[r²SCAN+U+rVV10] Cs4Mn3Cl10 (space group I4/mmm): bulk-to-shear modulus ratio = 2.57, longitudinal sound velocity v_L = 3.56 km s⁻¹, speed of sound (transverse waves) = 1.80 km s⁻¹, Debye velocity = 2.02 km s⁻¹, Debye temperature θ_D = 197 K, κ_L,min = 0.43 W m⁻¹ K⁻¹
[DFT-r2SCAN] rhodium diphosphide (RhP2) (space group Pnnm): P–P nearest-neighbor distance = 2.21 Å, nearest-neighbour Rh–P distance = 2.35 Å
[DFT-r2SCAN] Na2UNpN4 (space group P2/m): m_e*[010] = 0.71 m_0
[r²SCAN+rVV10] BaYCuTe3 (space group P21/m): m_e*[010] = 0.25 m_0, electron effective mass along a direction 2° from [100] = 0.39 m_0, electron m* at 2° relative to the a–b plane normal = 7.2 m_0
[DFT-r2SCAN] LiTbO2 (space group Pnma): shear modulus μ = 62.6 GPa, modulus of elasticity = 161 GPa, Poisson's ratio σ = 0.29, crystal density = 6.53 g cm⁻³, K = 127 GPa, universal anisotropy factor A_U = 0.24
[r²SCAN+rVV10] LiPbP (space group R-3m): average Bader volume of Li = 3.7 Å3, average Bader volume of Pb = 30.1 Å3, average Bader volume of P = 34.3 Å3
[DFT-HSE06] VSe4Br (space group C2/c): calculated energy gap = 0.5 eV
[DFT-r2SCAN] Mg2Zn17 (space group R-3m): colour parameter L* = 91, CIELAB a* = 0.00, yellowness (b*) = -1, CIE 1976 a,b chroma = 1
[DFT-r2SCAN] Ra2ZrSnO6 (space group Fm-3m): average Bader volume of Ra = 24.3 Å3, average Bader volume of Zr = 10.0 Å3, average Bader volume of Sn = 9.9 Å3, average Bader volume of O = 13.4 Å3
[DFT-r2SCAN] TiNiZn (space group Cmcm): formation energy = -0.4 eV/atom
[DFT-r2SCAN] CaPd2Sb2 (space group P4/nmm): stiffness matrix element C11 = 100 GPa, stiffness matrix element C12 = 70.2 GPa, stiffness matrix element C13 = 80.9 GPa, stiffness matrix element C33 = 124 GPa, stiffness matrix element C44 = 8.2 GPa, stiffness matrix element C66 = 19.3 GPa
[DFT-r2SCAN] Au5GeSb4 (space group I4/mmm): stiffness matrix element C11 = 121 GPa, stiffness matrix element C12 = 106 GPa, stiffness matrix element C13 = 49.7 GPa, stiffness matrix element C33 = 174 GPa, stiffness matrix element C44 = 6.1 GPa, stiffness matrix element C66 = 67.2 GPa
[r²SCAN+rVV10] MnTiS4 (space group P2/m): in-plane effective electron mass m*_e,∥ = 0.84 m_0, electron effective mass for density of states calculations = 2.7 m_0, conduction band effective density of states N_c at 300 K = 1.1e+20 per cm³, energy distance to the next-lowest conduction band with the same spin orientation = 0.04 eV, hole effective mass = 0.33 m_0, hole effective mass parallel to the layers = 0.22 m_0
[DFT-r2SCAN] RbSn2(PO4)3 (space group R-3): effective mass of electrons = 0.53 m_0
[DFT-r2SCAN] CuAuSeS3 (space group P2_1/m): hole effective mass at 3° from the c* axis = 0.59 m_0, effective hole mass parallel to b = 1.7 m_0, m_h at 3° to [100] = 1.7 m_0
[DFT-r2SCAN] SrHf(AsO4)2 (space group C2/m): stiffness matrix element C46 = -14.9 GPa